At the HSE06-D3(BJ)//r2SCAN+rVV10 level, the reaction Sn* + 4 F* + 3 H2(g) → Sn vacancy + SnH3F(g) + 3 HF(g) at a top Sn atom (originally bonded to 6 F) on SnF4 (001) surface (1.65 nm² supercell) (remark: r2SCAN+rVV10 missed its lab check on which materials etch) shows an overall reaction energy per removed atom of 4.56 eV.
According to ωB97M-V//r2SCAN+rVV10, the etch reaction ZrF4(s) + 2 H2O(g) → ZrF2(OH)2(g) + 2 HF(g) of ZrF4 (bulk) (C2/c) (remark: only r2SCAN+rVV10 has a lab check's verdict) has an overall reaction energy per removed atom of 3.62 eV.
At the HSE06-D3(BJ)//r2SCAN+rVV10 level, the etch reaction PdCl2(s) + 2 CH3OH(g) → Pd(OCH3)2(g) + 2 HCl(g) of bulk PdCl2 (Pnnm) (remark: only r2SCAN+rVV10 has a lab check's verdict) shows an overall reaction energy per removed atom of 4.46 eV.
According to ωB97M-V//r2SCAN+rVV10, the reaction Mg* + 2 F* + HCl(g) → Mg vacancy + MgFCl(g) + HF(g) at a top Mg atom (originally bonded to 3 O and 3 F) on fluorinated MgO(111), with 13.1 F per nm² (1.22 nm² supercell) (remark: r2SCAN+rVV10 missed its lab check on which materials etch) has an overall reaction energy per removed atom of 6.75 eV.
At the r2SCAN+rVV10 level, the etch reaction ZrF4(s) + 4 HNMe2(g) → Zr(NMe2)4(g) + 4 HF(g) of ZrF4 (bulk) (C2/c) shows an overall reaction energy per removed atom of 7.51 eV.
According to HSE06-D3(BJ)//r2SCAN+rVV10, the reaction Hf* + 4 F* + 2 HNMe2(g) → Hf vacancy + HfF2(NMe2)2(g) + 2 HF(g) at a top Hf atom (originally bonded to 6 F) on amorphous HfOF2 (a-HfOF2) (1.39 nm² supercell) (remark: r2SCAN+rVV10 missed its lab check on which materials etch; one site of one small amorphous model) has an overall reaction energy per removed atom of 4.68 eV.
According to r2SCAN+rVV10, the reaction Al* + 3 F* + 2 Ga(NMe2)3(g) → Al vacancy + AlF(NMe2)2(g) + 2 GaF(NMe2)2(g) at a top Al atom (originally bonded to 5 F) on (11-20) surface of α-AlF3 (1.39 nm² supercell) (remark: this method missed its lab check on which materials etch) has an overall reaction energy per removed atom of 4.82 eV.
According to r2SCAN+rVV10, the reaction Sr* + 2 F* + 2 Hacnac(g) → Sr vacancy + Sr(acnac)2(g) + 2 HF(g) (acnac = 4-iminopent-2-en-2-olate) at a top Sr atom (originally bonded to 7 F) on SrF2 (111) surface (1.29 nm² supercell) (remark: this method missed its lab check on which materials etch) has an overall reaction energy per removed atom of 6.74 eV.
According to RPBE//r2SCAN+rVV10, the reaction Sc* + 3 F* + TMEDA(g) → Sc vacancy + ScF3(TMEDA)(g) (TMEDA = tetramethylethylenediamine) at a top Sc atom (originally bonded to 6 F) on hexacoordinate site on the (100) face of ScF3 (1.62 nm² supercell) (remark: not checked against measurements; includes a rearrangement of the surface; the vacancy's form may be peculiar to r2SCAN+rVV10) has an overall reaction energy per removed atom of 2.70 eV.
At the RPBE//r2SCAN+rVV10 level, the reaction Co* + 2 Cl* + 2 H2O(g) → Co vacancy + Co(OH)2(g) + 2 HCl(g) at a top Co atom (originally bonded to 5 Cl) on CoCl2 (10-14) surface (1.49 nm² supercell) (remark: r2SCAN+rVV10 missed its lab check on which materials etch) shows an overall reaction energy per removed atom of 2.46 eV.
At the r2SCAN+rVV10 level, the reaction Cu* + Cl* + THF(g) → Cu vacancy + CuCl(THF)(g) at a top Cu atom (originally bonded to 3 Cl) on CuCl (110) surface (1.60 nm² supercell) (remark: not checked against measurements; the whole slab distorted, so it may not be the real surface) shows an overall reaction energy per removed atom of 1.38 eV.
According to ωB97M-V//r2SCAN+rVV10, the reaction Ga* + 3 F* + 2 SiBr4(g) → Ga vacancy + GaFBr2(g) + 2 SiFBr3(g) at a top Ga atom (originally bonded to 5 F) on GaF3(01-12) at its fivefold site (2.01 nm² cell) (remark: r2SCAN+rVV10 missed its lab check on which materials etch) has an overall reaction energy per removed atom of 2.38 eV.
At the HSE06-D3(BJ)//r2SCAN+rVV10 level, the reaction Fe* + 2 Cl* + 2 CH3CN(g) → Fe vacancy + FeCl2(CH3CN)2(g) at a top Fe atom (originally bonded to 5 Cl) on FeCl2 (10-14) surface (1.50 nm² supercell) (remark: not checked against measurements; includes a rearrangement of the surface; the vacancy's form may be peculiar to r2SCAN+rVV10) shows an overall reaction energy per removed atom of 1.86 eV.
At the RPBE//r2SCAN+rVV10 level, the reaction Al* + 3 F* + Hdmae(g) → Al vacancy + AlF2(dmae)(g) + HF(g) (dmae = 2-dimethylaminoethoxide) at a top Al atom (originally bonded to 3 F and 3 O) on fluorinated α-phase Al2O3(0001) with 10.2 F per square nanometre (surface: rebuilt, cell area: 1.37 nm²) (remark: r2SCAN+rVV10 missed its lab check on which materials etch; the surface has many rebuilt forms, and lower ones may exist) shows an overall reaction energy per removed atom of 2.26 eV.
According to rev-vdW-DF2//r2SCAN+rVV10, the etch reaction MgF2(s) + NMe3(g) → MgF2(NMe3)(g) of MgF2 (bulk) (P42/mnm) (remark: only r2SCAN+rVV10 has a lab check's verdict) has an overall reaction energy per removed atom of 2.59 eV.
At the r2SCAN+rVV10 level, the etch reaction PbF2(s) + 2 CH4(g) → Pb(CH3)2(g) + 2 HF(g) of bulk PbF2 (Fm-3m) shows an overall reaction energy per removed atom of 5.69 eV.
At the ωB97M-V//r2SCAN+rVV10 level, the reaction Ga* + 3 HCl(g) + 2 THF(g) → Ga vacancy holding 3 H + GaCl3(THF)2(g) at a top Ga atom (originally bonded to 3 O) on clean (010) facet of β-Ga2O3 (1.37 nm² supercell) (remark: not checked against measurements; the surface is metastable, as it has a lower form) shows an overall reaction energy per removed atom of -5.72 eV.
According to ωB97M-V//r2SCAN+rVV10, the reaction Zr* + 4 F* + 3 Zn(C2H5)2(g) → Zr vacancy + ZrF(C2H5)3(g) + 3 ZnF(C2H5)(g) at a top Zr atom (originally bonded to 6 F; already out on the surface, 6.4 Å from its lattice site) on F-covered monoclinic ZrO2(-111), 18.0 F atoms/nm² (surface: rebuilt, cell area: 1.33 nm²) (remark: r2SCAN+rVV10 missed its lab check on which materials etch; the last uptake includes an O atom's return to its site; the surface has many rebuilt forms, and lower ones may exist; the surface is metastable, as it has a lower form) has an overall reaction energy per removed atom of 6.27 eV.
According to rev-vdW-DF2//r2SCAN+rVV10, the reaction Ba* + 2 F* + HCl(g) → Ba vacancy + BaFCl(g) + HF(g) at a top Ba atom (originally bonded to 7 F) on BaF2 (111) surface (1.48 nm² supercell) (remark: r2SCAN+rVV10 missed its lab check on which materials etch) has an overall reaction energy per removed atom of 5.30 eV.